- amorphous InGaZnO4 (a-InGaZnO4), 12 O atoms (those within 4 Å of the defect) at an O vacancy holding one H (charge -1; as H on metal; the missing O was bonded to 1 In, 2 Ga and 1 Zn; nearest metals Zn at 1.8 Å, Ga at 2.2 Å, Ga at 2.4 Å, In at 2.5 Å and Ga at 2.9 Å): r²SCAN (remark: not checked against measurements; a learned potential made the glass; it may ionize in a larger cell; metals trap two of the electrons, and in HSE06 such forms are almost never as stable as charge +1; includes a lasting rearrangement of the glass; without the cell's charged background, about 0.2 eV higher per unit of positive charge) average O 1s XPS binding-energy shift (initial-state approximation, referenced to the same atoms without the defect) 0.06 eV